DFT results

Crystal & Space group & System & Functional & Remark & Highest zone-center phonon [cm-1] & observed \\
\hline
RhCu$_2$Ga & P4/mmm, no. 123 & - & SevenNet-0 (machine-learned potential) & without LO-TO splitting & 222 & - \\
Ca3Zn3S5Se & P3m1 & - & DFT (PBEsol) & without LO-TO splitting & 371 & - \\
MgBeZn$_2$S$_4$ & R3m, no. 160 & - & hybrid DFT (HSE06) & without LO-TO splitting & 610 & - \\
Zn$_2$SbBr & P$\bar{4}$m2, no. 115 & - & DFT (PBEsol) & without LO-TO splitting & 249 & - \\
H$_4$NBr phase III & - & +1.5% uniaxial strain along [100] & PET-OMAD-S+D3(BJ) (machine-learned potential) & without LO-TO splitting & 3108 & unstrained H4NBr (phase II, disordered cubic (CsCl type), P-43m): highest zone-centre phonon = 3135 cm⁻¹ (single crystal, 300 K, F2 N-H stretch (nu3), highest Raman-active fundamental, Raman scattering) \\
Cd$_4$Zn$_2$SeS$_3$Te$_2$ & C2, no. 5 & -4.5% biaxial strain in the (001) plane & MACE-MPA-0 (machine-learned potential) & without LO-TO splitting & 273 & - \\
Si$_2$Ge$_3$C & Imm2, no. 44 & - & DFT (r2SCAN) & without LO-TO splitting & 651 & - \\
Y$_4$AsP$_2$Se & P2/m, no. 10 & +0.75% biaxial strain in the (001) plane & DFT (PBEsol) & without LO-TO splitting & 302 & - \\